Calculated properties

tetragonal Hg2S2SeZn (#119); DFT-LDA; volume 23.4 Å3/atom